Simulation summary

According to r2SCAN+D3(BJ), an isolated sheet of SnPtS2Se2 [P2/m, #10] (1-layer) has a mean electron mass of 0.45 m_e.